First-principles data

Sn4Ge5Si7 (P3m1), C substituting for Si (site 5 of 7), 1 in 21 / r2SCAN+rVV10+SOC (remark: doubtful) / substitution energy: 2.68 eV